{"formula": "film of CoAl (110) on LaAlO₃ (101̄0) (rhombohedral perovskite type)", "xc": "r²SCAN+rVV10 with HSE06 band edges", "Φ_Bn [eV]": 1.87}
{"formula": "Ba₂ZnAs₂ (110)/CuGaS₂ (101) heterointerface", "xc": "r²SCAN+rVV10 with HSE06 band edges", "E_v(Ba₂ZnAs₂) - E_v(CuGaS₂) [eV]": 1.65, "E_c(Ba₂ZnAs₂) - E_c(CuGaS₂) [eV]": 0.585}
{"formula": "monoclinic Sr₂CaMoO₆", "sg": "P2₁/c, no. 14", "xc": "r2SCAN meta-GGA", "formation enthalpy [eV atom⁻¹]": -2.93}
{"formula": "Nb₃Ge (111)/cubic ZrO₂ (111) contact", "xc": "r²SCAN+rVV10 with HSE06 band edges", "remark": "this method failed a lab check: a barrier's change between two metals on one substrate", "Φ_Bn [eV]": 0.926, "Φ_Bp [eV]": 4.07}
{"formula": "C2/m ZnV2O6(001) on P42/mnm TiO2(101)", "xc": "r²SCAN+rVV10", "W_sep [J m⁻²]": 1.81, "shortest film–substrate distance [Å]": 1.87, "interface dipole potential [eV]": -1.17}
{"formula": "bilayer with MoₓW₁₋ₓS₂ (x = 0.5) on top of WSSe", "xc": "HSE06 with r²SCAN's spin-orbit shift", "calculated bandgap of WSSe [eV]": 1.90, "calculated bandgap of Mo₀.₅W₀.₅S₂ [eV]": 2.05}
{"formula": "In (110)/TiRe (110), fit 3", "xc": "r²SCAN+rVV10", "W_sep [J m⁻²]": 2.74, "shortest film–substrate distance [Å]": 2.77, "Φ(In) − Φ(TiRe) [eV]": -0.602}
{"formula": "TiMo3", "sg": "Immm", "case": "(121) surface", "xc": "r2SCAN meta-GGA", "workfunction [eV]": 3.88}
{"formula": "B₆As (011̄2)/CuGaS₂ (101)", "xc": "r²SCAN+rVV10", "W_sep [J m⁻²]": 1.92, "shortest film–substrate distance [Å]": 1.84, "interface dipole potential [eV]": -0.142}
{"formula": "PbTe (100)/LuN (100)", "xc": "r²SCAN+rVV10", "W_sep [J m⁻²]": 0.660, "shortest film–substrate distance [Å]": 3.19, "interface dipole potential [eV]": 0.571}
{"formula": "YPtSb (110)/Ge (110)", "xc": "r²SCAN+rVV10", "W_sep [J m⁻²]": 1.69, "shortest film–substrate distance [Å]": 2.47, "interface dipole potential [eV]": -0.867}
{"formula": "CoAl/GaAs (001) stack", "xc": "r2SCAN meta-GGA", "interfacial energy [J m⁻²]": 1.19}